Task: estimate the r2SCAN+rVV10 result for a Hf atom (in C12H27HfO3; bonded to 3 O, and to 2 O of the surface) of the adsorbed product of the step O-H* + Hf(OtBu)4 → O-Hf(OtBu)3* + tBuOH on hydroxyl-covered monoclinic HfO<sub>2</sub>(-111) with OH densities of 2.3 nm⁻² (terminal) and 2.3 nm⁻² (bridging) (adsorbate coverage of 0.76 per nm²) (remark: the product may have lower forms).
Answer: smallest bonded Hf–O distance 1.96 Å, longest Hf-O bond distance 2.08 Å, d<sub>min</sub>(Hf_ads–O_surf) 1.92 Å, longest Hf–O(surf) bond length 2.16 Å and height relative to the topmost heavy atom of the surface before adsorption 0.9 Å